1. (010)-oriented CoFe surface (Cmmm), film thickness 8.0 Å: RPBE (remark: doubtful: it includes the strain energy of another functional's geometry) surface energy σ 2.23 J m⁻²
2. (100)-oriented potassium aluminium tetrafluoride surface (I-4m2), film thickness 7.3 Å: r2SCAN+rVV10 electron affinity 2.00 eV
3. α-trisilicon tetranitride (P31c), carbon substitutional on nitrogen (site 3 of 4), 1-in-16 replacement: GGA-PBE a 7.824 angstrom, lattice parameter c 5.692 angstrom, mean distance between the dopant and its 3 nearest neighbours 1.816 angstrom, relative change in volume per atom 1.319 %
4. (010)-oriented PtSeTe surface (Cm), film thickness 7.8 Å: rev-vdW-DF2 (remark: doubtful: it includes the strain energy of another functional's geometry) surface energy σ 1.03 J m⁻²
5. Ba2O6SnTi (Amm2), neutral barium monovacancy, 30 atoms per supercell, pure elements as reference: r2SCAN meta-GGA (remark: doubtful: it includes the strain energy of another functional's geometry) formation enthalpy 9.96 eV
6. (0001)-oriented trigonal tellurium surface (P3121), film thickness 9.9 Å: HSE06 hybrid DFT WF 4.67 eV; vs expt.: Te (A8, P3121): work function = 4.73 eV (thermionic)
7. InSbSe3 (R3m), isolated sheet, 1L: HSE06@PBE (remark: doubtful) electron affinity 4.37 eV
8. (010)-oriented Al2In2N3P surface (Cm), film thickness 3.5 Å: HSE06 hybrid DFT ionisation energy 6.34 eV